Computed values

crystal, symmetry, system, method, remark, result
"Cu2O(100) with a bridging OH density of 5.6 nm⁻², as a model of the native oxide on Cu", -, "reaction [C2H5O]* + HfCl4 → Cl* + [C2H5O]HfCl3 at a full inhibitor layer of ethanol (bound by EtOH + OH* → C2H5O* + H2O; 5.6 per nm²), slab cell with a surface area of 1.43 nm²", HSE06-D3(BJ)//r2SCAN+rVV10, not checked against measurements; a higher saddle may lie on the way; an unconfirmed saddle, transition-state energy (relative to the separated reactants) 0.32 eV; activation barrier (from the adsorbed state) 0.78 eV
amorphous 2:1:3 indium-gallium-zinc oxide, -, "O atom (bonded to 3 In; to 4 In without the defect; 3.79 Å from the defect) at interstitial H (charge -1; as a hydroxyl; nearest metals Ga at 2.4 Å, Zn at 2.5 Å, Zn at 2.5 Å, In at 2.5 Å and Zn at 2.6 Å)", r2SCAN, "such values missed their lab check; a learned potential made the glass; it may ionize in a larger cell; metals trap two of the electrons, and in HSE06 such forms are almost never as stable as charge +1; includes a lasting rearrangement of the glass", quadrupole coupling C_Q of ¹⁷O 3.63 MHz; field-gradient asymmetry η 0.01
phosphosilicate glass with one P to eight Si (modelled as Si32P4O74), -, "reaction P-O + H2 → P-H + H-O of one molecule with one P-O bond, at the bond with the lowest transition state found", r2SCAN+rVV10, "barely checked against measurements; the glass is a bond-switching model; probably about 0.2 eV too low, to judge by coupled cluster on molecules; a higher saddle may lie on the way; the H passes by way of another atom", activation barrier (from the molecule's lowest state beside the bond) 2.07 eV
gaseous ZnH(NH2), -, name: amidohydridozinc, CCSD(T)//ωB97X-D3(BJ), not checked against measurements; more diffuse functions might bind the anion more; the ion is at best metastable, adiabatic electron affinity -0.38 eV; anion vertical detachment energy 0.26 eV
B20 RuSi, -, antimony substitutional on silicon, HSE06, a further charge may be stable; this method missed its lab check, highest stable charge 1 e; lowest stable charge 0.00 e
4H-SiC, P63mc, "Al on Si's site next to interstitial C, 4H polytype, charge 0, spin 1/2, on the quasi-cubic site of Si, about Cs symmetry, nucleus: Si with 4 C at 1.80 to 1.86 Å, 1.8 Å from the atom with the most spin, mean of 2 alike", PBEsol on HSE06 geometries, -, net spin on the atom (in its Voronoi cell) 0.050 electrons
Si3N4, P63/m, "β-Si3N4 prototype, balanced biaxial tensile strain in (11-20), Poisson relaxation allowed along the normal", r2SCAN, -, mean in-plane true stress (at 12% biaxial strain) 42.6 GPa; mean in-plane true stress (at 14% biaxial strain) 46.4 GPa; mean in-plane true stress (at 16% biaxial strain) 49.5 GPa
amorphous 4:2:3 indium-gallium-zinc oxide, -, "In atom (bonded to 5 O; 3.05 Å from the defect) at an O vacancy holding two H (charge +2; as one H on metal and a hydroxyl; the missing O was bonded to 3 In; nearest metals In at 2.1 Å, In at 2.5 Å, Zn at 2.8 Å, In at 2.9 Å and Zn at 3.4 Å)", LAK on r2SCAN geometries, "such values missed their lab check, which had only other elements; a learned potential made the glass", quadrupole coupling C_Q of ¹¹⁵In 313 MHz
Cl-covered Si(110), -, "band of the Si-Cl stretch of Cl bonded to Si (one mode per cell) at the reacting site before the step SiCl2(g) + Cl* → SiCl3* (at a surface Si atom), 1.3 nm² cell", rev-vdW-DF2, -, harmonic wavenumber 535 cm-1
O-covered Ru(0001) (8.9 O atoms per nm² on the terrace), -, "etch step *RuO + *O → RuO2(g) (the Ru is an adatom, and takes O from the terrace), A = 1.01 nm² per surface cell", RPBE//r2SCAN+rVV10, not checked against measurements, "reaction energy (to the adsorbed products, before desorption) -0.29 eV; reaction energy (to the adsorbed product in its lowest form found) -0.56 eV"
(101) surface of α-cristobalite SiO2 bearing 2.4 trimethylsiloxy and 2.4 OH groups per nm², -, "etch step (*O)Si(CH3)3 + H2O(g) → *OH + Si(CH3)3(OH)(g) (H2O breaking the last Si-O back bond), A = 1.63 nm² per surface cell", transition-state theory on HSE06-D3(BJ)//r2SCAN+rVV10, r2SCAN+rVV10 missed its lab check on barriers; a higher saddle may lie on the way, "log10 of the rate of crossing the barrier in s⁻¹ (from the gas at 1 Torr, per free site, 250 °C) -9.9; log10 of the rate of crossing the barrier in s⁻¹ (from the gas at 1 Torr, per free site, 600 °C) -5.3; log10 of the rate constant of crossing the barrier in s⁻¹ (from the adsorbed state, 25 °C) -19.0; log10 of the rate constant of crossing the barrier in s⁻¹ (from the adsorbed state, 250 °C) -5.7; log10 of the rate constant of crossing the barrier in s⁻¹ (from the adsorbed state, 600 °C) 1.3"
2H-WSe2 (P63/mmc) with Ta on 4.17% of the W sites (6.7×10²⁰ cm⁻³), -, "bulk layered crystal, periodic array of neutral dopants, at the undoped r2SCAN+rVV10 lattice, no spin-orbit coupling", LAK on r2SCAN+rVV10 geometries, the same calculation in HSE06 missed its lab check, optical effective mass (undoped host with as many holes in rigid bands) 0.829 m_e; unscreened plasma energy (undoped host with as many holes in rigid bands) 1.06 eV
amorphous AlOF, -, "ligand transfer F* + AlCl(CH3)2 → CH3* + AlFCl(CH3), which hands CH3 to a top Al atom (originally bonded to 4 F and 2 O), A = 1.39 nm² per surface cell", r2SCAN+rVV10, not checked against measurements; one site of one small amorphous model; other bonds change too; the starting site has a lower form, adsorption energy before reaction (negative if bound) -1.75 eV
amorphous InGaZnO4 with a low mass density of 5.53 g cm⁻³, -, "O atom (bonded to 3 In and 1 Zn at 1.93 to 2.47 Å), defect-free quenched configuration #6", r2SCAN, "such values missed their lab check; a learned potential made the glass; the sign means little, as η is near 1", quadrupole coupling C_Q of ¹⁷O 1.96 MHz; field-gradient asymmetry η 0.90
Mo(CO)5 on β-Mo2N(001) with both Mo and N atoms in the terminating layer, -, -, optB88-vdW//rev-vdW-DF2, the same calculation in rev-vdW-DF2 missed its lab check, "formation energy (against Mo(s), CH4(g), H2O(g) and H2(g)) 5.19 eV"
polar orthorhombic (Pca21) ZrO2, -, "(111) film, +1% biaxial strain, single domain, axis 1 = long axis, axis 3 ∥ P (fluorite reference)", r2SCAN+rVV10, not checked against measurements, elastic constant C11 346 GPa; elastic constant C22 381 GPa; elastic constant C33 373 GPa; elastic constant C23 121 GPa; elastic constant C13 97 GPa; elastic constant C12 129 GPa
free-standing (101) slab of tetragonal (P42/nmc) HfO2 with 5 cation layers, -, "top and bottom surfaces each with 4 O swapped for as many NH per 45 Å², Miller indices of the 3.6 × 3.6 × 5.2 Å cell", r2SCAN+rVV10, not checked against measurements; it may have no barrier to the lower form; only metastable, "mean bond length in cation layer 1 (counted from the surface, mean of both faces) 2.210 Å; mean bond length in cation layer 2 (counted from the surface, mean of both faces) 2.155 Å; mean bond length in cation layer 3 (counted from the surface, mean of both faces) 2.153 Å"
gas-phase reaction CHCCHCCF2 → CHCCHCCF + F, -, -, a collision-limit estimate on r2SCAN-D4//PBE0-D3(BJ) with Lindemann falloff, not checked against measurements, "log10 of an upper bound on the rate constant in s⁻¹ (300 °C, in 100 Pa of N2) -22.7"
"Si-substituted Pca2₁ HfO2, 9.38% of cation sites", -, "unstressed, one Hf29Si3O64 special quasi-random structure, single-domain, long axis labelled 1, positive 3 along the polarization relative to the fluorite parent phase", LDA, not checked against measurements, elastic constant C44 78 GPa; elastic constant C55 23 GPa; elastic constant C66 96 GPa
second intermediate in the aqueous cleavage of the Si-N bond of Si(NH2)F2-NH2 (a cluster model of silicon nitride) by F⁻, -, "3 further explicit waters, etchant at 1 mol/L, associative path; at this point: adduct", ωB97M-V/SMD//B3LYP-D4, -, Si-N Wiberg bond order (bond to the leaving group) 0.72; intrinsic atomic orbital charge on the central Si 1.88 e; intrinsic atomic orbital charge on the leaving N -1.01 e; Si-O Wiberg bond order (new bond) 0.69
CO/Mo(111), -, lateral cell area: 1.2 nm², r2SCAN+rVV10//rev-vdW-DF2, -, mean adsorption energy per adsorbate (negative if bound) (14.1 per nm²) -1.69 eV
N on O's site near the interface of amorphous HfO2 on amorphous InGaZn4O7, -, 2.7 Å into the amorphous InGaZn4O7 from interface 1, HSE06, one site in one model; a metastable level; the glass itself may hold the carrier; includes a wider rearrangement of the stack; this method missed its lab check, transition level above valence band of amorphous InGaZn4O7 (+2/+1) 2.15 eV
"process e⁻ + CF2CFCF2 → C2F3 + CF2⁻ (dissociative attachment, gas phase)", -, parent molecule: pentafluoroallyl radical, ωB97M-V//ωB97X-D3(BJ), not checked against measurements, thermochemical threshold energy at 0 K 3.12 eV
the gas-phase reaction BHF2 → BF2 + H, -, -, PBE0-D3(BJ), -, B-H distance to the leaving ligand in the reactant 1.190 Å; total Wiberg-Mayer bond order to the leaving ligand 0.95; relaxed force constant of the bond that breaks 394 N/m; Bader charge on the leaving ligand in the reactant -0.61 e; electronic dissociation energy to unrelaxed fragments 458 kJ/mol
aqueous [Al(C2H5O7P2)(OH)(H2O)3]⁻ ion, -, "octahedral, singlet, ligand bound by 2 phosphoryl O, protonated at alcohol O and phosphoryl O; ligand, in any protonation state: 1-hydroxyethane-1,1-diphosphonate", B3LYP-D4/C-PCM with no outer waters, -, O-H bond length of the most positive H 0.972 Å; zero-point energy 491.5 kJ/mol; coordination number of Al 6
AlCl3 adsorption on Ge(100)-2×1 with a single H on each atom of every dimer, -, associative (non-dissociative) adsorption at 0.78 nm⁻², RPBE-D3//r2SCAN+rVV10, not checked against measurements, adsorption energy (against half a free Al2Cl6 molecule) -0.24 eV
cubic (zinc blende) Al0.67Sc0.33N with 2.08% cation substitution by Ti and 2.08% anion substitution by C, -, "unstressed, disorder represented by a single Al31Sc16TiCN47 quasirandom cell", PBEsol, not checked against measurements, lattice constant a 4.540 Å
the gas-phase reaction TiF2Cl2 → TiFCl2 + F, -, -, a collision-limit estimate on PBE0-D3(BJ), not checked against measurements, log10 of an upper bound on the high-pressure rate constant in s⁻¹ (200 °C) -40.0; log10 of an upper bound on the high-pressure rate constant in s⁻¹ (300 °C) -30.0; log10 of an upper bound on the high-pressure rate constant in s⁻¹ (400 °C) -23.0
Al at the coincidence interface of Ir(111) with bcc Ta(110), -, "one solute atom per 0.77 nm², matched at 6:5 surface cells, rotated by 19.5°, Ta strained by 0.8% and -1.3%", r2SCAN, "not checked against measurements; an idealized interface, with no sites tried inside the Ta; the conductor would break within itself first", free-surface segregation energy from a substitutional site in bulk Ir (negative if bound) (solute on the Ir fracture surface) -0.40 eV
gas-phase dissociation HfCpBr⁺ → HfBr⁺ + Cp, -, -, ωB97M-V//ωB97X-D3(BJ), not checked against measurements; spin-contaminated, dissociation energy at 0 K 5.08 eV
"Ta-doped 2H-MoTe2 (P63/mmc, 12.5% of Mo sites substituted, 1.6×10²¹ cm⁻³)", -, "layered bulk, neutral dopants in a periodic supercell, undoped r2SCAN+rVV10 lattice parameters, without SOC", r2SCAN on r2SCAN+rVV10 geometries, the same calculation in HSE06 missed its lab check, optical effective mass (undoped host with as many holes in rigid bands) 1.42 m_e; unscreened plasma energy (undoped host with as many holes in rigid bands) 1.25 eV
gas-phase reaction SiH3(OCH2CF3) → SiH2 + CF3CH2OH, -, -, ωB97M-V//PBE0-D3(BJ), not checked against measurements, reaction enthalpy at 298 K 304.0 kJ/mol; Gibbs energy of reaction at 298 K and 1 bar 256 kJ/mol; Gibbs energy of reaction at 500 K and 1 bar 222 kJ/mol; Gibbs energy of reaction at 700 K and 1 bar 188 kJ/mol